First-principles data

Within LAK on r2SCAN geometries, an O atom (neighbours Ga at 1.86 Å (which has 4 O), In at 2.15 Å (5 O), In at 2.30 Å (5 O), In at 2.30 Å (4 O); 3.57 Å from the defect) at an O vacancy holding one H (charge 0; as H on metal; the missing O was bonded to 1 In, 1 Ga and 1 Zn; nearest metals Zn at 1.7 Å, Ga at 1.9 Å, In at 2.8 Å, Ga at 3.2 Å and Zn at 3.7 Å) in a-InGaZnO₄ at a low density of 4.75 g/cm³ (remark: a learned potential made the glass; it may ionize in a larger cell; this form is never the stable one in HSE06) is found to have a site-projected s spin magnetisation (PAW sphere) of 0.008 electrons and a p contribution to the atom's net spin in its projector augmented-wave (PAW) sphere of 0.037 electrons. A Zn atom (neighbours O at 1.97, 1.99, 2.00 and 2.03 Å; nearest metal Zn at 2.82 Å; 2.4 Å from the defect) at an O vacancy (charge +1; the missing O was bonded to 2 Ga and 1 Zn; nearest metals Ga at 1.1 Å, Ga at 2.1 Å, Zn at 2.4 Å, Zn at 3.1 Å and Zn at 3.6 Å) in amorphous In-Ga-Zn oxide (In:Ga:Zn = 1:3:6) was studied in r²SCAN (remark: a learned potential made the glass; this form is never the stable one in HSE06), where its site-projected s spin magnetisation (PAW sphere) equals -0.002 electrons, its p contribution to the atom's net spin in its projector augmented-wave (PAW) sphere equals -0.001 electrons and its d contribution to the atomic spin moment inside the PAW sphere equals 0.001 electrons.